Simulation summary

Q: What does HSE06 hybrid DFT give for a neutral Se-on-S antisite (SeS) (site 3 of 3) in CdZn$_5$S$_5$Se [R3, No. 146] (simulation box of 48 atoms)?
A: The mean outward shift of the defect site's first shell of neighbours is 0.087 Å and the largest shift of a host atom is 0.087 Å.

Q: What does DFT (PBEsol) give for a neutral In vacancy in Ba9In4N [P-1] (28-atom cell)?
A: The density of states within about 0.4 eV of the Fermi level is 0.985 states/eV per atom.

Q: What does DFT (PBEsol) give for Na2ZnCuF6 [Amm2]?
A: The energy of formation is -2.24 eV per atom.

Q: What does r2SCAN+rVV10+SOC give for P substituting for As in a sheet of Ni5AsTe2 (1 in 4)?
A: The work function is 4.32 eV.

Q: What does r2SCAN+rVV10 give for a neutral Ni-site vacancy (VNi) (site 1 of 2) in Ni$_3$Ag$_3$Sn$_2$ [Pmm2, No. 25] (32-atom cell, μ$_i$ = μ$_i$(pure element))?
A: The defect formation energy is 0.32 eV.

Q: What does r2SCAN meta-GGA give for B substituting for Zn (next to 4 Se) in Zn4SSe3 [Amm2] (1 in 16)?
A: The lattice constant a is 3.916 Å, the lattice constant b is 7.965 Å, the lattice constant c is 11.03 Å, the mean distance from the doped site to its 4 nearest neighbours is 2.126 Å and the change in volume per atom is -1.883 %.

Q: What does mBEEF give for N-site P (PN) (site 1 of 3) in Al$_5$BN$_3$As$_3$ [P3m1, No. 156] (1 of 12 replaced)?
A: The density of states within about 0.4 eV of the Fermi level is 0.071 states/eV per atom.

Task: estimate the MS1 result for Cd substituting for Tl in Li3Tl [Fm-3m] (1 in 8).
Answer: density of states within about 0.4 eV of the Fermi level 0.374 states/eV per atom

Task: estimate the r2SCAN meta-GGA result for a neutral Al-site vacancy (VAl) (site 3 of 3) in AgAl$_5$ [P4/mmm, No. 123] (in the aluminum-rich limit, using a cell of 24 atoms) (remark: doubtful).
Answer: defect formation energy 0.61 eV

Task: estimate the DFT (PBEsol) result for a neutral Sn-on-Pd antisite (SnPd) in Pt$_6$PdSn [P4/mmm, No. 123] (32-atom cell, μ$_i$ = μ$_i$(pure element)) (remark: doubtful).
Answer: defect formation energy -1.16 eV

Q: What does r2SCAN meta-GGA give for the (11-20) surface of CoCuSn2 [P-6m2] (10.0 Å film)?
A: The net moment is 0.34 μB per atom.

Task: estimate the r2SCAN+SOC result for a neutral Co-site vacancy (VCo) in Nb$_3$Co [Pm$\bar{3}$n, No. 223] (in the niobium-rich limit, using a cell of 32 atoms).
Answer: defect formation energy 3.34 eV

Task: estimate the rMS-RPBEl result for the (001) surface of YZr2Ga [Cmcm] (8.3 Å film).
Answer: work function 3.16 eV

Q: What does r2SCAN meta-GGA give for the (100) RuAl$_3$ surface [P4$_2$/mnm, No. 136] (9.7 Å thick film)?
A: The mean distance to the nearest neighbour is 2.444 Å, the distance between the film's outermost nuclei is 8.229 Å and the shortest distance between two atoms is 2.406 Å.

Q: What does DFT-LDA give for N-site S (SN) in U$_2$N$_2$Te [I4/mmm, No. 139] (1 of 10 replaced) (remark: doubtful: it includes the strain energy of another functional's geometry)?
A: The substitution energy is 2.64 eV.

Q: What does HSE06 hybrid DFT give for a neutral Ni vacancy (4-fold site) in HfNi7As2 [I4/mmm] (50-atom cell)?
A: The density of states within about 0.4 eV of the Fermi level is 0.276 states/eV per atom.

Q: What does DFT (PBEsol) give for the (10-10) surface of LuRe2 [P63/mmc] (4.6 Å film)?
A: The surface energy is 2.67 J/m².

Task: estimate the HISS result for the (010) surface of Ru3CuAl8 [Immm] (4.2 Å film) (remark: doubtful).
Answer: work function 3.69 eV

Q: What does r2SCAN meta-GGA give for Mn$_6$FeCo$_5$ [Immm, No. 71] (remark: doubtful: the cell isn't fully relaxed)?
A: The volume is 11.6 Å³ per atom.

Task: estimate the PBEsol+DMFT result for In-site Cr (CrIn) in In$_2$S$_3$ [R$\bar{3}$c, No. 167] (1 of 12 replaced).
Answer: largest lasting moment of a d shell in the paramagnet 3.141 μB and largest instantaneous moment of a d shell 3.347 μB

Task: estimate the PBEsol+DMFT result for Nb$_4$NiAs [P4/mcc, No. 124].
Answer: theoretical band gap 0.00 eV

Task: estimate the DFT (PBEsol) result for Cu-site Au (AuCu) in Pd$_3$CuGa$_2$ [P4/mmm, No. 123] (1 of 4 replaced).
Answer: density of states within about 0.4 eV of the Fermi level 0.362 states/eV per atom

Task: estimate the HSE06@PBE result for the (001) scheelite-type BaWO$_4$ surface (9.4 Å thick film).
Answer: theoretical band gap 6.33 eV

Task: estimate the r2SCAN meta-GGA result for MoTaHf₂Ge₂ [Pmc2₁].
Answer: mean distance from Ta to its 6 nearest neighbours 2.684 Å

Task: estimate the DFT (PBEsol) result for In substituting for Mg (site 1 of 2) in β-MgMoO4 [C2/m] (1 in 4).
Answer: net spin moment of the cell 0.992 μB and largest spin moment on one atom 0.176 μB

Q: What does DFT (PBEsol) give for Ir$_7$SbSi$_{10}$ [Cm, No. 8] (short dopant–dopant distance) (remark: doubtful: the reference from which the result counts may be unsound)?
A: The interaction energy of the pair (negative for attraction) is -0.526 eV.

Task: estimate the TASK result for Mg$_2$Al$_3$B$_{10}$ [P6/mmm, No. 191].
Answer: density of states within about 0.4 eV of the Fermi level 0.076 states/eV per atom

Q: What does PBEsol+SOC give for a neutral native Nb interstitial (Nb$_{i}$) in InNbO$_4$ [Pnc2, No. 30] (simulation box of 24 atoms) (remark: doubtful)?
A: The net spin moment of the cell is 0.498 μB, the largest spin moment on one atom is 0.184 μB and the largest orbital moment on one atom, in size is 0.002 μB.

Task: estimate the DFT (PBEsol) result for Al-site Zn (ZnAl) (site 2 of 2) in ScAl$_2$B$_3$N$_6$ [Cm, No. 8] (1 of 6 replaced).
Answer: substitution energy 3.55 eV

Task: estimate the B3PW91 result for Pt2SeS [P42] (remark: doubtful: it includes the strain energy of another functional's geometry).
Answer: energy of mixing from PtS and PtSe in the P42/m structure 31.76 meV/atom

Task: estimate the r2SCAN meta-GGA result for a neutral Sr-on-Ca antisite (SrCa) in SrCaNI [R3m, No. 160] (simulation box of 28 atoms).
Answer: mean outward shift of the defect site's first shell of neighbours 0.064 Å and largest shift of a host atom 0.072 Å

Task: estimate the DFT (PBEsol) result for a neutral In-site vacancy (VIn) (site 2 of 2) in In$_2$GaAl$_3$P$_6$ [P3m1, No. 156] (simulation box of 36 atoms).
Answer: theoretical gap between filled and empty levels 0.000 eV